Simulation summary

compound  symmetry  case  method  remark  result
MgCd$_{2}$SSe$_{2}$  Imm2  $\mathrm{As_{S}}$ center, ε$_{biaxial}$ = -1.2%, strain plane (001) in the ordered-cell basis, doping level 1/5  HSE06  doubtful: the step to a band edge, which was taken from another method's bands, may not hold here  computed gap between the highest occupied and lowest unoccupied levels 0.594 eV
CaMg$_{3}$Se$_{4}$  Pm$\bar{3}$m  -  LDA  -  cell volume per atom 21.3 Å3/atom